Calculated properties

Sc2S3 [R-3c], (10-10)-oriented surface, 5.5 Å film by r²SCAN+rVV10 => surface energy per unit area 1.1 J m-2
Fe10Co12AlIn [C2/m] by r2SCAN => density of states within about 0.4 eV of the Fermi energy 0.274 states/eV per atom, spin polarization near the Fermi level 4.06 %, largest single-site spin moment (m_max) 3.112 μB, mixing energy relative to Fe5Co6In and Fe5Co6Al in the Immm structure 2.288 meV atom⁻¹
Ti4C2SSe [P-6m2], F substituting for S, 1 in 4 by LDA (remark: doubtful: it includes the strain energy of another functional's geometry) => substitution energy -0.5 eV
Fr2Te3 [Cmc21], (1 1 0)-oriented surface, 6.9 Å film by HSE12 => calculated direct gap Eg,dir 2.228 eV
Sr3Mg3Sn2O [P1] by SevenNet-l3i5 (machine-learned potential) => atomic volume 27 Å^3/atom
La2PdO2 [I4/mmm] by MACE-MPA-0 (machine-learned potential) => modulus of rigidity (Hill average) 33.84 GPa, E_Hill 88.08 GPa, C11 138.1 GPa, C12 46.61 GPa, C13 46.98 GPa, C33 111.1 GPa
Zn2Al7 [P-31m], cadmium replacing zinc (CdZn), 1 in 6 by LDA (remark: doubtful: it includes the strain energy of another functional's geometry) => substitution energy 0.4 eV
SrRh4P3 [P4/mmm], selenium replacing phosphorus (SeP) (4-fold site), 1 in 12 by vdW-DF3-opt1 => density of states within about 0.4 eV of the Fermi energy 0.406 states/eV per atom
Np2Pt2In [P4/mbm] by LDA (remark: not the ground state) => net magnetic moment μ 1.4 μB per atom
BaZrSiO5 [C2/c], neutral oxygen monovacancy (VO) (site 2 of 3), 32-atom cell, from the pure elements by SevenNet-0 (machine-learned potential) => formation energy E_f 6.3 eV
In6P4AsSb [C2], neutral P vacancy (site 2 of 4), 36-atom cell, from the pure elements by LDA (remark: doubtful: it includes the strain energy of another functional's geometry) => formation energy E_f 2.6 eV
Hf6Zr2C4N [C2/m] by r²SCAN+SOC (remark: doubtful: the average over energy may be far from the value at the Fermi level itself, and can even change the other way) => density of states within about 0.4 eV of the Fermi energy 0.341 states/eV per atom
NbCoTe2 [P3m1], isolated sheet, 1 layer by TM (remark: doubtful: it includes the strain energy of another functional's geometry) => heat of formation -0.4 eV/atom
Cu2CdGeSSe3 [Cm], (010) surface, 16.0 Å film by HSEsol => calculated bandgap energy 1.5 eV
Hf5Te4 [I4/m], Mo substituting for Hf (12-fold site), 6.67% Mo by HSE06 => density of states within about 0.4 eV of the Fermi energy 0.399 states/eV per atom
Cu2SnS3 [Fdd2], (0 1 0)-oriented surface, 11.4 Å film by HSE06 => CBM depth below vacuum 4.6 eV